{"compound": "AlPd2Pt5", "space_group": "I4/mmm", "method": "DFT (r2SCAN)", "electronic density of states at the Fermi level N(E_F) [per eV per atom]": 0.87}
{"compound": "CaCuP", "space_group": "P63/mmc", "method": "DFT (r2SCAN)", "electronic density of states at the Fermi level N(E_F) [per eV per atom]": 0.037}
{"compound": "BeCo2Ge", "space_group": "Fm-3m", "method": "DFT (r2SCAN)", "electronic density of states at the Fermi level N(E_F) [per eV per atom]": 0.29}
{"compound": "Bi3Ge3La10", "space_group": "P-62m", "method": "DFT (r2SCAN)", "electronic density of states at the Fermi level N(E_F) [per eV per atom]": 0.65}
{"compound": "Ca2PtAu3Ge4", "space_group": "P-4m2", "method": "DFT (r2SCAN)", "electronic density of states at the Fermi level N(E_F) [per eV per atom]": 0.43}
{"compound": "La2YCoBi", "space_group": "P4/mmm", "method": "r2SCAN+rVV10", "electronic density of states at the Fermi level N(E_F) [per eV per atom]": 0.77}
{"compound": "AgAuCa", "space_group": "Imm2", "method": "DFT (r2SCAN)", "electronic density of states at the Fermi level N(E_F) [per eV per atom]": 0.32}
{"compound": "AgZn3", "space_group": "Imm2", "method": "DFT (r2SCAN)", "electronic density of states at the Fermi level N(E_F) [per eV per atom]": 0.21}
{"compound": "SbSe3Te2Y6", "space_group": "C2/m", "method": "r2SCAN+rVV10", "electronic density of states at the Fermi level N(E_F) [per eV per atom]": 0.39}
{"compound": "SrCo4Sb12", "space_group": "Im-3", "method": "DFT (r2SCAN)", "electronic density of states at the Fermi level N(E_F) [per eV per atom]": 0.33}
{"compound": "Al2B2Mn5", "space_group": "Cmce", "method": "DFT (r2SCAN)", "electronic density of states at the Fermi level N(E_F) [per eV per atom]": 0.38}
{"compound": "VFeGe", "space_group": "C2/m", "method": "DFT (r2SCAN)", "electronic density of states at the Fermi level N(E_F) [per eV per atom]": 0.60}
{"compound": "CoPt2Sc3", "space_group": "Cmmm", "method": "DFT (r2SCAN)", "electronic density of states at the Fermi level N(E_F) [per eV per atom]": 0.42}
{"compound": "Li2MnTiSe4", "space_group": "P2/m", "method": "DFT (r2SCAN)", "electronic density of states at the Fermi level N(E_F) [per eV per atom]": 0.15}
{"compound": "Fe6HfP4", "space_group": "P-6m2", "method": "DFT (r2SCAN)", "electronic density of states at the Fermi level N(E_F) [per eV per atom]": 0.18}
{"compound": "Ir4Mo5Ni", "space_group": "P4/mmm", "method": "DFT (r2SCAN)", "electronic density of states at the Fermi level N(E_F) [per eV per atom]": 0.62}